Within TM, ZnZrTa in Cmme is found to have a DOS within ~0.2 eV of E_F of 0.921 states/eV per atom.
Within SCAN, Mn₂CoSn in F4̄3m, #216 (-2% biaxial strain in the (111) plane) is found to have a DOS within ~0.2 eV of E_F of 0.423 states/eV per atom and a ⟨v_F⟩ of 4.634 10⁵ m/s.
V₂Al₃ in C2/m, #12 was studied in MS-PBEl, where its DOS within ~0.2 eV of E_F equals 0.350 states/eV per atom.
Within HSE06 hybrid DFT, Mo2SiGe in Pmmm is found to have a DOS within ~0.2 eV of E_F of 0.543 states/eV per atom, a ⟨v_F⟩ of 6.019 10⁵ m/s, a G_VRH of 60.29 GPa, a VRH-averaged elastic modulus E of 164.4 GPa, a Poisson's ratio (Hill) of 0.364 and a polycrystalline longitudinal elastic wave velocity v_l of 5.845 km s⁻¹.
Ti₃Pd₅ in P4/mmm, #123 (+1.6% biaxial strain in the (110) plane, other dimensions held) was studied in HSE12s (remark: doubtful: the k-mesh, or the interpolation on it, may be too coarse), where its DOS within ~0.2 eV of E_F equals 0.452 states/eV per atom.
B19 WIr in Pmma, #51 (+0.8% biaxial strain in the (001) plane) was studied in TM, where its DOS within ~0.2 eV of E_F equals 0.610 states/eV per atom, its ⟨v_F⟩ equals 5.771 10⁵ m/s, its total energy per atom referenced to zero strain equals 4.259 meV atom⁻¹ and its mean biaxial stress (tension positive) equals 5.990 GPa.
RuB2-type osmium diboride (-1% biaxial strain in the (001) plane) was studied in r2SCAN meta-GGA, where its DOS within ~0.2 eV of E_F equals 0.180 states/eV per atom, its intraband plasma frequency ω_p (isotropic average) equals 4.781 eV, its ⟨ρλ⟩ (orientational average) equals 14.88 10⁻¹⁶ Ω m², its total energy per atom referenced to zero strain equals 4.043 meV atom⁻¹ and its mean biaxial stress (tension positive) equals -7.289 GPa.
MgAl in Pm3̄m, #221 was studied in GGA-PBEsol, where its DOS within ~0.2 eV of E_F equals 0.366 states/eV per atom and its ⟨v_F⟩ equals 13.16 10⁵ m/s.
Within r2SCAN meta-GGA, La₂AgCu in P4/mmm, #123 is found to have a DOS within ~0.2 eV of E_F of 0.893 states/eV per atom, a ⟨v_F⟩ of 4.211 10⁵ m/s, an intraband plasma frequency ω_p (isotropic average) of 4.640 eV, a Drude ħω_p (ab-plane component) of 4.841 eV, a Drude plasma energy ħω_p along the c axis of 4.209 eV and a ⟨ρλ⟩ (orientational average) of 12.45 10⁻¹⁶ Ω m².
Within HSE06 hybrid DFT, BaPdSiGe₂ in I4mm, #107 (+2% biaxial strain in the (100) plane) is found to have a DOS within ~0.2 eV of E_F of 0.322 states/eV per atom, a total energy per atom referenced to zero strain of 6.113 meV atom⁻¹ and a mean biaxial stress (tension positive) of 2.328 GPa.
Ru4NiPdAl4 in Amm2 (-1.5% uniaxial strain along [001], other dimensions held) was studied in DFT-LDA, where its DOS within ~0.2 eV of E_F equals 1.062 states/eV per atom.
Within DFT-LDA, HgSbP in Cm, #8 (-0.8% uniaxial strain along [010]) is found to have a DOS within ~0.2 eV of E_F of 0.128 states/eV per atom.
Within AM05+SOC, ScMoV₄ in F4̄3m, #216 (on the lattice of ScMoCr4) is found to have a DOS within ~0.2 eV of E_F of 1.671 states/eV per atom.
Within LDA+SOC, LaAgZn2 in F-43m (on the lattice of ScAgZn2) is found to have a DOS within ~0.2 eV of E_F of 0.299 states/eV per atom and a ⟨v_F⟩ of 5.297 10⁵ m/s.
Within r2SCAN+SOC, SrMn2Bi2 in P-3m1 (remark: not the ground state) is found to have a DOS within ~0.2 eV of E_F of 0.305 states/eV per atom, a maximum spin magnetic moment on a single atom of 4.428 Bohr magnetons and a maximum absolute site-resolved orbital moment m_orb of 0.031 Bohr magnetons.
Sr₂CaLaIr in P4/mmm, #123 was studied in r2SCAN meta-GGA, where its DOS within ~0.2 eV of E_F equals 0.697 states/eV per atom, its intraband plasma frequency ω_p (isotropic average) equals 2.816 eV, its Drude ħω_p (ab-plane component) equals 2.851 eV, its Drude plasma energy ħω_p along the c axis equals 2.747 eV, its ⟨ρλ⟩ (orientational average) equals 28.08 10⁻¹⁶ Ω m² and its product of resistivity and electron mean free path in the ab plane equals 26.92 10⁻¹⁶ Ω m².